Calculated properties

tetragonal KInTe2 [I4/mcm] was studied in HSE06+D3, where its magnetic moment per atom equals 0.00 Bohr magnetons per atom. monoclinic Bi6O5F8 [P21/c] was studied in r²SCAN, where its magnetic moment per atom equals 0.00 Bohr magnetons per atom.